DFT results

Formula & Symmetry & Case & Theory & Result & measured \\
\hline
Cl3 Zr1 & P6_322, #182 & - & r²SCAN+rVV10 & D_calc 3.32 g/cm³; decomposition energy ΔE_d (compound minus competing phases) 108 meV/atom; atomisation energy per atom 4.49 eV per atom; N(E_F) 0.36 per eV per atom & Cl3 Zr1 (phase not stated): density 3.05 g/cm³ \\
Cu1 Lu1 Se2 & P2/m, #10 & - & r²SCAN+D4 & D_calc 7.51 g/cm³; decomposition energy ΔE_d (compound minus competing phases) 17 meV/atom & Cu1 Lu1 Se2 (trigonal, P-3): density 7.35 g/cm³ (X-ray) \\
Ga1 P1 Zr4 & I422, #97 & - & r²SCAN & D_calc 6.65 g/cm³; decomposition energy ΔE_d (compound minus competing phases) -21 meV/atom; atomisation energy per atom 5.72 eV per atom; N(E_F) 0.45 per eV per atom & - \\
As1 Cs1 Mn4 S3 & Amm2, #38 & - & r²SCAN & D_calc 3.44 g/cm³; decomposition energy ΔE_d (compound minus competing phases) 14 meV/atom; atomisation energy per atom 3.83 eV per atom & - \\
Li3RuO4 & P4122 & - & r²SCAN & D_calc 4.36 g/cm³; decomposition energy ΔE_d (compound minus competing phases) -23 meV/atom; atomisation energy per atom 4.61 eV per atom & - \\
K1 O8 P2 Ta1 & P-3, #147 & - & r²SCAN & D_calc 3.78 g/cm³; decomposition energy ΔE_d (compound minus competing phases) -2 meV/atom; atomisation energy per atom 5.85 eV per atom & - \\
KCrO2(AsO4) & P-1 & no spin & r²SCAN+U & D_calc 2.78 g/cm³ & - \\
Ni2 O6 Ru1 Sc1 & R3, #146 & - & r²SCAN+U & D_calc 5.67 g/cm³; decomposition energy ΔE_d (compound minus competing phases) 20 meV/atom & - \\